With r2SCAN meta-GGA, we obtain for Ar trapped at a vacancy of Ti in Ti2N [P42/mnm] (Ar next to 4 N and 5 Ti) a partial charge on argon from Bader analysis of -0.26 e and a Bader atomic volume of argon of 15.7 Å3.

Calculations on the band of the antisymmetric N-H stretch of NH2 bonded to two Hf (one mode per cell) at the reacting site before the step N-H* + SiMe3(NMe2) → N-SiMe3* + HNMe2 on aminated monoclinic HfO$_{2}$(001) with 3.8 bridging NH$_{2}$ and 3.8 bridging OH per nm² (A$_{cell}$ = 1.1 nm²) with DFT (PBEsol) (remark: such values missed their lab check in r2SCAN+rVV10) yield a harmonic frequency of 3483 cm-1.

Calculations on Ga-doped tetragonal (P42/nmc) Hf$_{0.25}$Zr$_{0.75}$O$_{2}$ with Ga on 12.5% of cation sites and compensating vacancies on 3.12% of O sites (stress-free, Zr$_{21}$Hf$_{7}$Ga$_{4}$O$_{62}$ SQS supercell, one configuration) with r2SCAN meta-GGA (remark: not checked against measurements; the tetragonal cell is distorted, and is tetragonal only on average) yield an orientationally averaged ε$_{∞}$ of 4.84.

Calculations on P at a subsurface interstitial site of Rh(111) (1.8 P atoms/nm², lowest-energy site 2.15–4.3 Å below the surface) with r²SCAN+rVV10 on rescaled rev-vdW-DF2 geometries (remark: the same calculation in rev-vdW-DF2 missed its lab check on pure metals; the slab may have a lower magnetic state) yield an energy change on absorbing one phosphorus atom from PH$_{3}$ gas, leaving 3/2 H$_{2}$ in the gas phase (negative if energy is released) of 0.73 eV and an energy referenced to phosphorus adsorbed on the surface of 3.06 eV.

With r2SCAN meta-GGA, we obtain for a Ga atom (bonded to 4 O; 3.60 Å from the defect) at interstitial H (charge -1; as H on metal; nearest metals Ga at 1.6 Å, Zn at 2.7 Å, Ga at 3.1 Å, Ga at 3.2 Å and Zn at 3.3 Å) in In-Ga-Zn oxide (amorphous, 1:4:1 metal atomic ratio) (remark: not checked against measurements; a learned potential made the glass; usually not the lowest form at this charge; without the cell's charged background, about 0.2 eV higher per unit of positive charge; with the core hole its sign may differ) an initial-state Ga 1s core-level binding energy shift relative to the Ga average in the defect-free film of -0.02 eV and an initial-state ΔBE(Ga 1s) vs. the same atom without the defect of 0.02 eV.

Calculations on Pd on Al's site in TiAlN2 [I41/amd] (an ordered alloy) with r2SCAN meta-GGA yield a partial charge on palladium from Bader analysis of 0.20 e, a local magnetic moment on Pd of 0 Bohr magnetons, a relaxation volume of 8.1 Å3 and a closest Pd-N contact of 2.01 Å.

With HSE06 on r²SCAN geometries, we obtain for an O atom (bonded to 1 In and 2 Ga at 1.82 to 2.28 Å) in In-Ga-Zn oxide (amorphous, 1:2:1 metal atomic ratio) (melt-quench model no. 6, without defects) (remark: such values missed their lab check; a learned potential made the glass) a NQCC C_Q for ¹⁷O of 4.50 MHz.

With transition-state theory on PBEsol with r²SCAN+rVV10's prefactor, we obtain for one adsorbed titanium atom at a step with a triangular microfacet (B type) on the (111) surface of aluminum (remark: the same calculation in r2SCAN+rVV10 missed its lab check on barriers; the adatom is metastable, as it's lower once it enters or rearranges the surface; functionals disagree on its spin) a jump rate per path over the step edge to the lower terrace at 25 °C of 0.83 s⁻¹, a jump rate per path over the step edge to the lower terrace at 100 °C of 270 s⁻¹, a jump rate per path over the step edge to the lower terrace at 250 °C of 200000 s⁻¹ and a jump rate per path over the step edge to the lower terrace at 400 °C of 7.9e+06 s⁻¹.

Calculations on a pair made of a substitutional Mg impurity at the Al site and a substitutional Zr impurity at the Al site in α-aluminium oxide (charge -1, spin 1/2, about C1 symmetry, nucleus: Al with 6 O at 1.78 to 2.00 Å, 3.62 Å from the atom with the most spin) with PBEsol on HSE06 geometries yield a quadrupole coupling constant C$_{Q}$(²⁷Al) of -6.34 MHz and a site spin magnetisation (Voronoi-cell integration) of 0.006 electrons.

Calculations on a substitutional Ni impurity at the Nb site in NbN (niobium mononitride) [P-6m2] (Δμ$_{i}$ ≤ 0 and vacancy E$_{f}$ ≥ 0 as the only bounds on the rich limits, no limits from other compounds) with optB86b-vdW on r²SCAN geometries (remark: not checked against measurements) yield a defect formation energy of dissolved Ni, Nb-rich chemical potentials, bulk Ni reference of 3.46 eV and a defect formation energy of dissolved Ni, N-rich chemical potentials, bulk Ni reference of 0.79 eV.

With HSE06 hybrid DFT, we obtain for a pair made of a substitutional Al impurity at the Si site and antisite C on the Si sublattice in 3C-silicon carbide (energetically preferred configuration in each charge state) (remark: not checked against measurements) a variation in defect formation energy with Fermi level at the top of the valence band, charge state +1, isotropic volume change of +1.5% of 56 meV and an E$_{form}$(ε = +1%) − E$_{form}$(ε = 0), uniaxial σ ∥ [110], q = +1, E$_{F}$ = E$_{V}$, lowest-energy orientation of 18 meV.

Calculations on the dissociation of adsorbed HCOOH into adsorbed CHOH and O on Mo(321) with 2.4 preadsorbed Cp ligands per nm² (lateral cell area: 1.67 nm²) with RPBE//rev-vdW-DF2 (remark: the layer has a lower arrangement that the search missed; the clean surface's cell may differ in width) yield a transition-state energy relative to that on the clean surface, both referenced to the gas phase of -0.01 eV.